Calculated properties

With r2SCAN, we obtain for Cs3SrAlSn3 (Cmc21) a density of 3.92 g/cm³, an E_compound − E_competing phases of 81 meV per atom and a cohesive energy Ec of 2.50 eV/atom.
Calculations on Ca2SnP2Cl2 (R-3m) with PBE yield a density of 2.95 g/cm³, an E_compound − E_competing phases of 103 meV per atom and a cohesive energy Ec of 3.70 eV/atom.
Calculations on K2Fe3CuAs4 (Ibam) with r2SCAN+rVV10 yield a density of 4.83 g/cm³, an E_compound − E_competing phases of -19 meV per atom, a cohesive energy Ec of 3.65 eV/atom and a DOS(EF) of 0.21 per eV per atom.
With PBE, we obtain for K2CrCl4 (Pbam) a density of 2.31 g/cm³, an E_compound − E_competing phases of 73 meV per atom and a cohesive energy Ec of 3.20 eV/atom.
Calculations on Ho3W2B10 (P6/mmm) with PBE yield a density of 10.40 g/cm³, an E_compound − E_competing phases of 89 meV per atom and a DOS(EF) of 0.21 per eV per atom.
With r2SCAN, we obtain for Ba2CrP2 (Ibam) a density of 4.50 g/cm³, a cohesive energy Ec of 3.84 eV/atom and a DOS(EF) of 0.546 per eV per atom.
Calculations on Cs3FeO4 (P-42m) with r2SCAN+U yield a density of 2.32 g/cm³ and an E_compound − E_competing phases of 115 meV per atom.
With vdW-DF-cx, we obtain for SmO(OH) (P21/m) a density of 6.44 g/cm³ and an E_compound − E_competing phases of -28 meV per atom.
With r2SCAN, we obtain for Li3AlN2 (Pn-3m) a density of 2.51 g/cm³, an E_compound − E_competing phases of 216 meV per atom and a cohesive energy Ec of 3.76 eV/atom. In experiments on Li3AlN2 (antifluorite type, Ia-3), the density is 2.33 g/cm³.
With r2SCAN+rVV10, we obtain for LiGa2IBr6 (P1) a density of 3.74 g/cm³ and a cohesive energy Ec of 2.83 eV/atom.
With r2SCAN, we obtain for CeCuSbF (P4/nmm) a density of 7.37 g/cm³, an E_compound − E_competing phases of 73 meV per atom, a cohesive energy Ec of 4.72 eV/atom and a DOS(EF) of 0.00 per eV per atom.
Calculations on TlAuCl2 (Pa-3) with r2SCAN yield a density of 6.35 g/cm³ and a cohesive energy Ec of 2.79 eV/atom.